Simulation summary

Interstitial Al in Zn2Ti3O8 in P63mc was studied in r2SCAN, against HSE06's band edges, where its trap depth of the deepest defect level, relative to the nearest band edge equals 0.74 eV.
Within r²SCAN, the GaNiNb₄ (210) surface in P4/mcc (no spin) is found to have a surface energy σ of 2.6 J/m2.
Within r²SCAN, the CaSrO₂ (110) surface in Pnma is found to have a surface energy σ of 1.0 J/m2.
Within HSE06, BaCaSn in Pnma is found to have a p-type Fermi surface complexity factor calculated with the HSE06 hybrid functional of 3.7, a smallest eigenvalue of the HSE06 hole effective mass tensor of 0.41 m0, a largest eigenvalue of the HSE06 hole effective mass tensor of 11.03 m0, a minimum same-k energy spacing between the topmost valence band and the next near the valence band maximum in HSE06 of 0.06 eV, an assured HSE06 complexity factor for holes of 3.7 and an assured valence-band density of states effective mass at the HSE06 level of 1.56 m0.
The (102) surface of TiPd2Al3 in P4/mmm was studied in r²SCAN, where its E_vac − EF equals 4.3 eV.
Fe9Ir3B4 in Pm was studied in r²SCAN, where its mass per unit volume equals 11.00 g cm⁻³, its energy relative to competing phases equals 42 meV/atom, its atomisation energy per atom equals 5.70 eV per atom and its N(EF) equals 0.50 per eV per atom.
CrPd5PtTe2 in I4mm was studied in r²SCAN, where its net magnetic moment μ equals 0.0 μB/atom.
As at infinite dilution in Nb₁₀C₇ in C2/m was studied in r²SCAN, where its ΔH_sol(As on C site) equals 1.66 eV, its solution energy of As on the C site at saturation equals 3.01 eV and its relaxation volume of As on the C site equals 12.0 Å^3.
Within GW (G₀W₀@r2SCAN), GaMg₂SbN₄ in Pmn2₁ (start: r²SCAN) is found to have a computed energy band gap of 3.0 eV.
Within r²SCAN, ScIrIn5 in P4/mmm is found to have a mass per unit volume of 8.78 g cm⁻³, an energy relative to competing phases of -11 meV/atom, an atomisation energy per atom of 3.70 eV per atom and a N(EF) of 0.32 per eV per atom.
Within r2SCAN+rVV10, SnPb₄Te₅ in R3̄m is found to have a net magnetic moment μ of 0.0 μB/atom.
Within r²SCAN, Ta₃ZrC₄ in C2/m is found to have a computed energy band gap of 0.0 eV.
Within r2SCAN+rVV10, CaGd2Te4 in P2/m is found to have a computed energy band gap of 0.9 eV.
Within r²SCAN, titanium monosilicide (TiSi) in Cmcm is found to have a formation energy from the elements of -0.8 eV per atom. When TiSi (orthorhombic, Pnma) is measured, the formation enthalpy is -39.2 kcal/mol.
Cr3Si-type triniobium aluminide was studied in r2SCAN+rVV10, where its mass per unit volume equals 7.34 g cm⁻³, its atomisation energy per atom equals 6.23 eV per atom and its N(EF) equals 1.625 per eV per atom. Experimentally, it has a density of 7.3 g/cm³ (A15).
Within r²SCAN, nitratine (NaNO3) in R-3c is found to have a mass per unit volume of 2.32 g cm⁻³ and an atomisation energy per atom of 3.88 eV per atom. In experiments on it, the density is 2.261 g/cm³ (soda niter, from X-ray cell) and the cohesive energy is 1795.4 kJ/mol (298 K).
Within r2SCAN+rVV10, InTcHf₂ in P4/mmm is found to have a net magnetic moment μ of 0.0 μB/atom.
Within r2SCAN+rVV10, Al₃CuAs₂Se₂ in P4̄m2 is found to have a rigidity modulus of 37 GPa and an elastic modulus of 95 GPa.
Within r2SCAN+rVV10, Sn₈Be₈Ag₁₆Te₃₂Cl in Cm (no spin) is found to have a V/N of 30 Å³/atom.
Zr₂HfN₄ in Cmcm was studied in r²SCAN, where its formation energy from the elements equals -1.8 eV per atom.
Within r²SCAN, the Cr₄InSe₈ (100) surface in F4̄3m is found to have a meta-GGA (r2SCAN) adsorption energy for *H of 0.08 eV, a r2SCAN-calculated adsorption energy E_ads for CH₃ of 0.71 eV and a r2SCAN adsorption energy of H relative to that of CH₃ of -0.63 eV.
Cu₃O₂ in R3̄m was studied in r²SCAN, where its computed energy band gap equals 0.0 eV.
Within r2SCAN+rVV10, the (01-18) surface of Y4As3 in R-3m is found to have a surface energy σ of 0.9 J/m2.
Within r²SCAN, Al₂NiHf₆ in P6̄2m is found to have a V/N of 19 Å³/atom.